DFT results

Task: estimate the r²SCAN result for trigonal RaBi₂O₆ (P3̄1m).
Answer: elastic constant C13 43.09 GPa, elastic constant C33 81.32 GPa, elastic constant C44 29.23 GPa, νH 0.319, longitudinal sound velocity vl (polycrystalline) 3.923 km s⁻¹ and transverse elastic wave velocity in the polycrystal 2.021 km s⁻¹

Q: What does GGA-PBEsol give for triclinic AgAuGa₂Se₈ (P1̄)?
A: The near-Fermi-level density of states (DOS, window half-width ≈ 0.4 eV) is 0.374 states/eV per atom.

Task: estimate the DFT-LDA result for cubic Sc₂IrZn (Fm3̄m).
Answer: near-Fermi-level density of states (DOS, window half-width ≈ 0.2 eV) 0.532 states/eV per atom and average vF 5.223 10⁵ m/s

Q: What does r²SCAN give for monoclinic HfZr₂VN₄ (Cm)?
A: The enthalpy of formation is -1.76 eV/atom.

Q: What does GGA-PBEsol give for Cs3NaO8 (C2/m)?
A: The θD^el is 161.9 K.

Q: What does rev-vdW-DF2 give for Mg3HfCo8 (P3m1)?
A: The total magnetic moment per atom is 0.67 μB/atom.

Q: What does r²SCAN give for tetragonal Hf₅RhRu₄ (P4/mmm) ((001)-plane biaxial strain: -1%)?
A: The lattice constant a is 3.205 Å, the cell length c is 16.16 Å, the density ρ is 14.00 g/cc, the mean nearest-neighbour distance is 2.775 Å, the minimum first-shell coordination distance d_min of Rh is 2.791 Å and the d_max from Rh to its first coordination shell is 2.791 Å.

Q: What does r²SCAN give for rhombohedral PtNi₂Ge₄ (R3̄m) ((0001)-plane biaxial strain: -2.4%)?
A: The volume per atom is 14.8 Å3/atom.